Computed values

- bare Ru(0001) versus methylated amorphous SiO2 (a model of SiOCH), with 2.8 Si-CH3 and 1.4 OH per nm², initial uptake of bis(cyclopentadienyl)ruthenium after the inhibitor aniline (100 Pa; a full layer wherever it stays), precursor at 10 Pa: transition-state theory on r2SCAN+rVV10 (no better than guessing on published processes) (remark: this method missed its lab check on sticking probabilities; first steps on ideal surfaces, not a film's selectivity; one patch of a glass that a learned potential made; the slab may have a lower form; this approach missed its lab check on selectivity; uptake on Ru(0001) may be too high; uptake on SiOCH is rough) log10 of the uptake rate ratio of Ru(0001) to SiOCH at 150 °C 23.9, log10 of the uptake rate ratio of Ru(0001) to SiOCH at 250 °C 19.2, log10 of the uptake rate ratio of Ru(0001) to SiOCH at 350 °C 16.0